[r²SCAN] A15 Nb3Ir: Nb–Nb nearest-neighbor distance = 2.57 angstrom, closest Nb–Ir contact distance = 2.88 angstrom
[HSE] monoclinic strontium yttrium telluride SrY2Te4 (P2/m, no. 10): calculated band gap = 1.33 eV
[r2SCAN+rVV10] triclinic TaP4S5Cl5 (P-1, no. 2): E_f = -0.78 eV/atom
[r2SCAN+rVV10] monoclinic bismuth gallium vanadium sulfide BiGaV2S6 (P2_1/m, no. 11): electron band mass = 7.40 m_e
[r²SCAN] monoclinic Y4Ni10Ga21 intermetallic (C2/m, no. 12): E_f = -0.53 eV/atom
[r²SCAN] rhombohedral Ca2YAl9 intermetallic (R-3m, no. 166): DOS(EF) = 0.46 per eV per atom
[r²SCAN] orthorhombic AuGeSi (Amm2, no. 38) (remark: metallic, and in good metals electrons carry most of the heat): ratio of bulk to shear moduli (K/G) = 2.42, longitudinal sound velocity = 3.84 km/s, transverse sound velocity = 1.98 km/s, average elastic wave velocity vm = 2.22 km/s, Debye characteristic temperature = 238 K, minimum phonon thermal conductivity = 0.56 W m⁻¹ K⁻¹
[r2SCAN+rVV10] monoclinic sodium barium uranium sulfide Na3Ba2US6 (C2/m, no. 12): cell volume per atom = 26.4 Å³/atom